Calculated properties

compound; space group; case; observed; functional; result
TaSbO5; #107; -; -; CHGNet 0.3.0 (machine-learned potential); "elastic constant C44 18.46 GPa; Voigt-Reuss-Hill Poisson ratio ν_VRH 0.325"
WMo3Co4; P-6m2; -; -; MACE-MPA-0 (machine-learned potential); "elastic constant C44 47.44 GPa; Voigt-Reuss-Hill Poisson ratio ν_VRH 0.403; longitudinal acoustic velocity (polycrystalline average) 5.293 km s⁻¹; polycrystalline shear wave velocity 2.135 km s⁻¹; Debye temperature from elastic constants 304.8 K"
Ge3Si3N8; #146; -; -; PET-MAD-S 1.6 (machine-learned potential); "elastic constant C44 116.3 GPa; Voigt-Reuss-Hill Poisson ratio ν_VRH 0.269; Vickers hardness predicted by an empirical model 20.09 GPa; longitudinal acoustic velocity (polycrystalline average) 9.425 km s⁻¹; polycrystalline shear wave velocity 5.296 km s⁻¹; Debye temperature from elastic constants 805.0 K"
PdFe5; #187; -; -; SevenNet-l3i5 (machine-learned potential); elastic constant C44 49.37 GPa
HgY; Pm-3m; -; -; r2SCAN meta-GGA; "elastic constant C44 41.14 GPa; Voigt-Reuss-Hill Poisson ratio ν_VRH 0.313; longitudinal acoustic velocity (polycrystalline average) 3.498 km s⁻¹; polycrystalline shear wave velocity 1.826 km s⁻¹; Debye temperature from elastic constants 206.8 K"
CdCoC2S6; #148; -; -; PET-OMat-S (machine-learned potential); "elastic constant C44 12.22 GPa; Voigt-Reuss-Hill Poisson ratio ν_VRH 0.323; longitudinal acoustic velocity (polycrystalline average) 4.845 km s⁻¹; polycrystalline shear wave velocity 2.477 km s⁻¹; Debye temperature from elastic constants 319.5 K"
PdCuSn2; #164; -; -; SevenNet-0 (machine-learned potential); "elastic constant C44 30.50 GPa; Voigt-Reuss-Hill Poisson ratio ν_VRH 0.419"
CdMnO2; #166; -; -; SevenNet-l3i5 (machine-learned potential); "elastic constant C44 42.35 GPa; Voigt-Reuss-Hill Poisson ratio ν_VRH 0.333; longitudinal acoustic velocity (polycrystalline average) 5.190 km s⁻¹; polycrystalline shear wave velocity 2.598 km s⁻¹; Debye temperature from elastic constants 373.8 K"
NbTaC2; #123; -; -; PET-OMat-S (machine-learned potential); elastic constant C44 130.4 GPa
ScYAl2O6; P-3m1; -; -; MACE-MPA-0 (machine-learned potential); "elastic constant C44 136.4 GPa; Voigt-Reuss-Hill Poisson ratio ν_VRH 0.287; longitudinal acoustic velocity (polycrystalline average) 8.315 km s⁻¹; polycrystalline shear wave velocity 4.541 km s⁻¹; Debye temperature from elastic constants 671.7 K"
chalcopyrite CdSnAs2; #122; -; transverse speed of sound = 2.06 km/s, Debye temperature = 234.4 K (T to 0 K); GGA-PBEsol; "elastic constant C44 30.67 GPa; Voigt-Reuss-Hill Poisson ratio ν_VRH 0.312; longitudinal acoustic velocity (polycrystalline average) 3.912 km s⁻¹; polycrystalline shear wave velocity 2.043 km s⁻¹; Debye temperature from elastic constants 224.0 K"
SiSn; P-6m2; -; -; GGA-PBEsol; elastic constant C44 27.97 GPa
SrZrN2; #166; -; -; PET-OMat-S (machine-learned potential); "elastic constant C44 91.40 GPa; Voigt-Reuss-Hill Poisson ratio ν_VRH 0.213; longitudinal acoustic velocity (polycrystalline average) 6.962 km s⁻¹; polycrystalline shear wave velocity 4.202 km s⁻¹; Debye temperature from elastic constants 564.0 K"
MnCo3; P4/mmm; -; -; PET-OMat-S (machine-learned potential); "elastic constant C44 129.8 GPa; Voigt-Reuss-Hill Poisson ratio ν_VRH 0.286; longitudinal acoustic velocity (polycrystalline average) 5.417 km s⁻¹; polycrystalline shear wave velocity 2.967 km s⁻¹; Debye temperature from elastic constants 437.4 K"
NbB2; #191; lattice fixed to that of VB2; -; PET-MAD-S 1.6 (machine-learned potential); "elastic constant C44 444.7 GPa; Voigt-Reuss-Hill Poisson ratio ν_VRH 0.248; longitudinal acoustic velocity (polycrystalline average) 10.95 km s⁻¹; polycrystalline shear wave velocity 6.342 km s⁻¹; Debye temperature from elastic constants 1060 K"
Al4P2AsSb; R3m; -; -; MACE-MPA-0 (machine-learned potential); "elastic constant C44 31.37 GPa; Voigt-Reuss-Hill Poisson ratio ν_VRH 0.312; Vickers hardness predicted by an empirical model 5.154 GPa; longitudinal acoustic velocity (polycrystalline average) 6.172 km s⁻¹; polycrystalline shear wave velocity 3.226 km s⁻¹; Debye temperature from elastic constants 376.7 K"
AuAlO2; R-3m; -; -; SevenNet-0 (machine-learned potential); "elastic constant C44 26.18 GPa; Voigt-Reuss-Hill Poisson ratio ν_VRH 0.354; longitudinal acoustic velocity (polycrystalline average) 5.248 km s⁻¹; polycrystalline shear wave velocity 2.492 km s⁻¹; Debye temperature from elastic constants 369.6 K"
CuBiO3; #167; -; -; SevenNet-0 (machine-learned potential); elastic constant C44 39.59 GPa
WMoN2; #146; -; -; MACE-MPA-0 (machine-learned potential); elastic constant C44 215.0 GPa
Y2AlGaO6; #146; -; -; MACE-MPA-0 (machine-learned potential); "elastic constant C44 61.59 GPa; Voigt-Reuss-Hill Poisson ratio ν_VRH 0.319; longitudinal acoustic velocity (polycrystalline average) 7.066 km s⁻¹; polycrystalline shear wave velocity 3.641 km s⁻¹; Debye temperature from elastic constants 528.8 K"
TaNbC; #156; -; -; PET-OMAD-S (machine-learned potential); elastic constant C44 66.13 GPa
Co2PtNi2; #166; -; -; EAM (force field); elastic constant C44 57.83 GPa
4H-Ge; P63/mmc; -; -; vdW-DF-cx; elastic constant C44 32.76 GPa
CdZnSc4O8; #216; -; -; GGA-PBEsol; "elastic constant C44 79.13 GPa; Voigt-Reuss-Hill Poisson ratio ν_VRH 0.320; longitudinal acoustic velocity (polycrystalline average) 7.214 km s⁻¹; polycrystalline shear wave velocity 3.712 km s⁻¹; Debye temperature from elastic constants 534.9 K"